Simulation summary

w-AlN with 12.5% Ge and 4.17% compensating vacancies on the cation sublattice, stress-free, one quasi-random Al40Ge6N48 cell, lowest unconstrained path found for polarization reversal in 48 formula units
functional: DFT (LDA)
remark: not checked against measurements
switching barrier: 84.0 meV per formula unit

Al-O bond breaking by HF(aq) plus H3O⁺(aq) in Al2O3 modeled as an AlF2(H2O)-OAl(OH)2(H2O) cluster, 3 further explicit waters, etchant at 1 mol/L, its parts already together, a path on which the metal first binds the new group
functional: B3LYP-D4/C-PCM
remark: this method missed its lab check; the metal has fewer neighbors than in many solids, so may react far more easily than its film; the metal may hold too few waters; ωB97M-V's barriers on metals are below measured ones; forms with a further bridge, which can be much lower, were left out
Gibbs energy rise at 25 °C (between the two points that set ωB97M-V's barrier): 27.7 kJ/mol

breakdown of CH3C(CH)NC already adsorbed on Ni/Si-terminated NiSi(111) into CH3CCH* and CN*
functional: harmonic transition-state theory on RPBE//rev-vdW-DF2
log10 of the backward rate constant in s⁻¹ (300 °C, per site at unit coverages): -2.1

hydrogenated amorphous silicon, with 10% H (modelled as H12Si108), reaction Si-Si + H2 → Si-H + H-Si of one molecule with one Si-Si bond, mean over 3 typical bonds
functional: r²SCAN on r²SCAN+rVV10 geometries
remark: barely checked against measurements; a learned potential made the glass; some cells of the glass have a lower form; probably about 0.2 eV too low, to judge by coupled cluster on molecules
transition-state energy (relative to the free gas and the empty glass): 2.14 eV